F/NH-terminated β-Si$_{3}$N$_{4}$(0001) (6.0 F/nm², 6.0 NH/nm²), ligand transfer F* + Sn(acac)2 → acac* + SnF(acac), which hands acac to a top Si atom (originally bonded to 3 N and 1 F), cell area 1.50 nm² | rev-vdW-DF2//r2SCAN+rVV10 (remark: not checked against measurements; the product has a lower form) | reaction energy (from the separated reactants to the separated products): 0.79 eV | desorption energy of the gaseous product: 0.92 eV
anatase TiO$_{2}$:F (4 F replacing O, 1 Ti vacancy, 8-formula-unit cell), energetically preferred among sampled configurations, mechanically free, P2 structure, axes a ≤ b of the anatase parent cell | LDA (remark: not checked against measurements) | lattice constant a: 3.775 Å | lattice constant b: 3.775 Å | lattice constant c: 9.259 Å | volume per formula unit: 32.98 Å³ | largest deviation of a cell angle from 90°: 0.6 degrees
amorphous Ga-Zn oxide (Ga:Zn = 1:2), Ga atom (bonded to 4 O; 3.08 Å from the defect) at an O vacancy (charge 0; the missing O was bonded to 1 Ga and 2 Zn; nearest metals Ga at 1.5 Å, Zn at 1.6 Å, Zn at 2.0 Å, Ga at 3.1 Å and Zn at 3.6 Å) | r2SCAN (remark: not checked against measurements; a learned potential made the glass; with the core hole its sign may differ) | initial-state Ga 1s binding-energy shift (relative to its element's mean in the defect-free film): 0.03 eV | initial-state Ga 1s binding-energy shift (relative to the same atom without the defect): -0.14 eV
(Al + F)-doped rutile TiO$_{2}$ (8-f.u. cell, 1 Ti replaced with Al, 1 O replaced with F), lowest-energy arrangement considered, -2% biaxial epitaxial strain, (110) film, space group Cm, ideal rutile axes ordered a ≤ b, single-domain state at 0 K with strain held fixed | LDA (remark: the same calculation in r2SCAN+rVV10 missed its lab check; the cell is polar, so this may be a frozen ferroelectric's response; undoped rutile TiO2 comes out much too soft) | lowest principal static permittivity: 35.2 | middle principal static permittivity: 47.8 | highest principal static permittivity: 83.6
the gas-phase dissociation SiClBr2⁻ → SiClBr⁻ + Br | ωB97M-V//ωB97X-D3(BJ) (remark: not checked against measurements) | dissociation energy at 0 K: 3.90 eV
electron-induced dipolar dissociation of gaseous SnBrI$_{3}$ into Br⁻ and SnI$_{3}$⁺ | B2GP-PLYP-D3(BJ)//ωB97X-D3(BJ) (remark: not checked against measurements) | thermochemical threshold energy at 0 K: 7.25 eV
elementary step CCCC* → 2C2* on the Rh(111) surface | harmonic transition-state theory on RPBE//rev-vdW-DF2 | log10 of the forward rate constant in s⁻¹ (200 °C): -2.9 | log10 of the forward rate constant in s⁻¹ (300 °C): -0.1 | log10 of the forward rate constant in s⁻¹ (400 °C): 1.8 | log10 of the backward rate constant in s⁻¹ (300 °C, per site at unit coverages): 1.4
GaN, Au at an interstitial site, N↑ − N↓ equivalent to 0 μB at q = +1 and 1 μB at q = 0, higher-lying local minimum at q = +1 | r2SCAN (remark: from an extrapolated curve; such values missed their lab check) | relaxation energy (charge 0, from the geometry of charge +1): 1.09 eV
isolated Ru atom on a suspended pristine GaS monolayer | HSE06+rVV10 on r2SCAN+rVV10 geometries (remark: not checked against measurements; a trap on the path costs more to leave; the highest hop lies on one face, not in the crossing) | barrier to pass through the sheet from where it lands: 0.03 eV
indium-doped Si$_{3}$Ge (P-4m2) containing 2.5×10²⁰ cm⁻³ of substitutional In_Ge (2.08% of that sublattice), periodically doped ordered alloy, neutral impurities, r2SCAN cell parameters from before doping, excluding SOC | TASK on r2SCAN geometries (remark: not checked against measurements) | dopant scattering potential for holes (rms matrix element times cell volume, between states 0.40 Å⁻¹ apart and 0.08 eV from the band edge): 370 eV Å³
amorphous TiO2 with 4.1 OH per nm², reaction C5H13O2Si* + H* → C3H8 + C2H6O2Si* at a full inhibitor layer of trimethoxy(propyl)silane (bound by Si(nPr)(OMe)3 + H* → SiC5H13O2* + CH4O; 2.0 per nm²), 1.46 nm² cell | transition-state theory on optB88-vdW//r2SCAN+rVV10 (remark: r2SCAN+rVV10 missed its lab check on layers' densities and losses; a higher saddle may lie on the way; one patch of a glass that a learned potential made; other bonds change too; the loss may only thin the layer) | log10 of the net rate per site in s⁻¹, ignoring competing reactions (150 °C): -10.0 | log10 of the net rate per site in s⁻¹, ignoring competing reactions (250 °C): -5.6 | log10 of the net rate per site in s⁻¹, ignoring competing reactions (350 °C): -2.5 | log10 of the net rate per site in s⁻¹, ignoring competing reactions (450 °C): -0.3
gas-phase reaction Ti(OiPr)4 + H2 → TiH(OiPr)3 + iPrOH | PBE0-D3(BJ) (remark: not checked against measurements; the saddle lies below the separated products) | activation enthalpy at 298 K (one step, from separated reactants): 134.3 kJ/mol | activation entropy at 298 K and 1 bar (one step, from separated reactants): -116 J/(mol K)
Mo(110) with half a monolayer of O adsorbed at three-fold hollows in a (2×1) pattern, surface Mo atom (bonded to 2 O and 9 Mo, and to N of the adsorbate; 1.1 Å below the adsorbate-free surface's top heavy atom) beside adsorbed atomic N, adsorbate coverage of 0.89 per nm² | r2SCAN on r2SCAN+rVV10 geometries | Bader charge of Mo (ground state): 0.92 e | Bader charge of Mo (with the core hole, counting its charge): 0.46 e
Cp2Ru on a clean Ru(0001) surface, coverage 0.99 per nm², reacted: split into RuC10H9 (on Ru) and H (on Ru), 2 Ru-C and 1 C-H bonds opened | r2SCAN+rVV10 (remark: this method missed its lab check; other products may be lower) | reactive adsorption energy from the gas (negative if exothermic): -2.63 eV
MeCHO adsorbed on bare α-MoO3(010), molecularly adsorbed at 0.77 per nm² | r2SCAN+rVV10 (remark: at best metastable, as a reacted form is lower in r2SCAN+rVV10) | deformation energy of the surface: 0.07 eV | deformation energy of the adsorbate: 0.01 eV | interaction energy of the deformed adsorbate and surface: -0.58 eV | nonlocal dispersion term of the adsorption energy: -0.22 eV
elementary step *IrCl3 + *SiI3 → *IrCl2 + *SiClI3 on the Si-terminated (011) surface of IrSi (b < a < c setting) | harmonic transition-state theory on optB88-vdW//rev-vdW-DF2 (remark: the same calculation in rev-vdW-DF2 missed its lab check on barriers; a lower path, on which other bonds change too, may exist; the barrier may be far too high, as the path may not begin at the reactant's lowest pose; further bonds break past the saddle) | log10 of the backward rate constant in s⁻¹ (300 °C, per site at unit coverages): 10.8